Compound; Symmetry; Case; Method; Result; measured
MgZnSnSb2Te; P3m1, trigonal; -; r2SCAN+rVV10; "density 5.02 g/cm3; signed distance to the hull of all other phases (positive above) 62 meV/atom; cohesive energy per atom 2.85 eV atom⁻¹; density of states at the Fermi level 0.05 per eV per atom"; -
Th3IrO4H5; P4/mmm, tetragonal; -; r2SCAN+rVV10; "density 10.87 g/cm3; cohesive energy per atom 6.03 eV atom⁻¹; density of states at the Fermi level 0.019 per eV per atom"; -
Pt2Au2IrO5; Pmn2_1, orthorhombic; -; r²SCAN; "density 13.95 g/cm3; signed distance to the hull of all other phases (positive above) 88 meV/atom; cohesive energy per atom 4.44 eV atom⁻¹"; -
Zn3N2; P42/nmc; no spin; r²SCAN; "density 6.40 g/cm3; cohesive energy per atom 2.83 eV atom⁻¹"; Zn3N2 (cubic D5_3 type, Ia-3): density 6.22 g/cm³
YAl4N5; Cmc2_1, orthorhombic; -; r²SCAN; "density 3.83 g/cm3; signed distance to the hull of all other phases (positive above) 134 meV/atom; cohesive energy per atom 5.81 eV atom⁻¹"; -
Nb2Cu2B; P4/m; -; r²SCAN; "density 8.26 g/cm3; signed distance to the hull of all other phases (positive above) 106 meV/atom; cohesive energy per atom 5.62 eV atom⁻¹; density of states at the Fermi level 0.36 per eV per atom"; -
NiPt; Pm-3m; -; GGA-PBEsol; "density 16.53 g/cm3; signed distance to the hull of all other phases (positive above) 83 meV/atom; density of states at the Fermi level 1.54 per eV per atom"; -
VO; C2/m, monoclinic; -; r2SCAN+U; "density 5.56 g/cm3; signed distance to the hull of all other phases (positive above) 30 meV/atom"; VO (rock-salt, Fm-3m): density 5.758 g/cm³ (287 K)
BaMn3Se4; I-42m, tetragonal; -; r²SCAN; "density 4.83 g/cm3; cohesive energy per atom 3.94 eV atom⁻¹"; -
MnP-type PdGe; Pnma, orthorhombic; -; r²SCAN; "density 9.21 g/cm3; signed distance to the hull of all other phases (positive above) -27 meV/atom; cohesive energy per atom 4.41 eV atom⁻¹; density of states at the Fermi level 0.25 per eV per atom"; -
Mg3AgSb3; P4/nmm, tetragonal; -; r2SCAN+rVV10; "density 5.16 g/cm3; signed distance to the hull of all other phases (positive above) 159 meV/atom; cohesive energy per atom 2.62 eV atom⁻¹; density of states at the Fermi level 0.28 per eV per atom"; -
BiNbO4; C2221; -; r²SCAN; "density 5.62 g/cm3; cohesive energy per atom 5.51 eV atom⁻¹"; BiNbO4 (phase not stated): density 7.297 g/cm³ (from XRD lattice parameters)
PtGeO3; Pmma, orthorhombic; -; r²SCAN; "density 7.99 g/cm3; signed distance to the hull of all other phases (positive above) 196 meV/atom; cohesive energy per atom 4.71 eV atom⁻¹"; -
BiNi2TiO6; R-3, rhombohedral; -; r2SCAN+U+rVV10; "density 7.02 g/cm3; signed distance to the hull of all other phases (positive above) 51 meV/atom"; -
HfMn2Be3; P6/mmm, hexagonal; -; r²SCAN; "density 7.07 g/cm3; signed distance to the hull of all other phases (positive above) 139 meV/atom; cohesive energy per atom 4.13 eV atom⁻¹; density of states at the Fermi level 0.07 per eV per atom"; -
HfZnP; P4/nmm, tetragonal; -; r2SCAN+rVV10; "density 8.70 g/cm3; signed distance to the hull of all other phases (positive above) 219 meV/atom; cohesive energy per atom 4.72 eV atom⁻¹; density of states at the Fermi level 0.31 per eV per atom"; -